Simulation summary

According to MACE-MPA-0 (machine-learned potential), Pb3SiO [Pm-3m] has a v$_L$ (polycrystal) of 3.323 km s⁻¹, a transverse acoustic velocity v$_T$ in polycrystalline form of 1.429 km s⁻¹ and a Debye temperature derived from elastic moduli of 164.7 K.